Calculated properties

HSE06 ΔSCF on r²SCAN geometries run on wurtzite AlN (space group P63mc), Si on Al's site next to a vacancy of Al, charge -2, atom: Si with 4 N at 1.68 to 1.81 Å, part of the defect (remark: such values missed their lab check; the frozen core may make Si's shifts 10 to 20% too large) finished: Si 2p XPS chemical shift vs. Si on the Al site (q = +1) = -1.77 eV
B2GP-PLYP-D3(BJ)//ωB97X-D3(BJ) run on the gas-phase dissociation Hf(NMe2)3(OEt) → Hf(NMe2)3 + OEt (remark: not checked against measurements; a structure keeps a stray imaginary mode) finished: bond dissociation energy (BDE) at 0 K = 5.36 eV
rev-vdW-DF2 run on elementary step RuO(CHD)* → RuO* + CHD* over Ru(0001), chd: 1,3-cyclohexadiene (remark: this method missed its lab check; the barrier may be far too high, as the path may not begin at the reactant's lowest pose; only an estimate, as no saddle converged) finished: E_TS − E_IS, with the adsorbed reactant as initial state = 1.60 eV
rev-vdW-DF2 run on the reaction Ti(NH)I* → Ti(NH)* + I* on N/Ti-terminated TiN(100) (remark: this method missed its lab check; the top lies below the separated reactants or products) finished: E_TS − E_IS, with the adsorbed reactant as initial state = 1.24 eV